Ba<sub>6</sub>PtTi<sub>5</sub>O<sub>18</sub> (space group P3m1, No. 156), (01-12) facet by DFT-r2SCAN (remark: may be polar) → surface energy σ 1.29 J m-2
Fe2O2(TeO3) (space group P21/c), (100) surface by r2SCAN+U → surface energy σ 0.67 J m-2
SrMgPd (space group Pnma, No. 62), (210) facet by DFT-r2SCAN → surface energy σ 0.71 J m-2
BaSrGdNbO<sub>6</sub> (space group P2<sub>1</sub>, No. 4), (001) facet by r2SCAN+rVV10 → surface energy σ 1.19 J m-2
WBe8Ge7As16 (space group I-4), (102) surface by DFT-r2SCAN (remark: may be polar) → surface energy σ 0.92 J m-2
BaCu<sub>2</sub>O<sub>2</sub> (space group I4<sub>1</sub>/amd, No. 141), (110) facet by DFT-r2SCAN → surface energy σ 0.80 J m-2
SrTi<sub>2</sub>As<sub>2</sub>O (space group P4/mmm, No. 123), (001) facet by DFT-r2SCAN → surface energy σ 0.57 J m-2
Ti<sub>3</sub>MoAl<sub>2</sub> (space group P-3m1, No. 164), (01-11) facet by DFT-r2SCAN → surface energy σ 2.46 J m-2